DFT results

Compound & Space group & Theory & Result \\
\hline
triclinic ordered In$_{0.5}$Al$_{0.25}$Ga$_{0.25}$Se & P1, no. 1 & r2SCAN & B$_{0}$ 17 GPa \\
HfTi3 & Cmcm & mBEEF & density of states N(E) averaged over approximately E$_{F}$ ± 0.2 eV 0.975 states/eV per atom \\